First-principles data

At the PBE level, LaY$_{2}$NbO$_{7}$ (Cmcm, No. 63) shows a density of 5.681 g/cm³, a mean distance to the nearest neighbour of 2.108 Å, a lattice constant a of 10.69 Å, a lattice constant b of 7.479 Å, a lattice constant c of 7.631 Å and a mean distance from La to its 4 nearest neighbours of 2.434 Å.

According to PBE+D3(BJ), HfZrBr2Cl6 (P1) has a density of 3.707 g/cm³, a mean distance to the nearest neighbour of 2.418 Å, a lattice constant a of 6.283 Å, a lattice constant b of 6.439 Å, a lattice constant c of 7.500 Å and a mean distance from Cl to its nearest neighbour of 2.407 Å.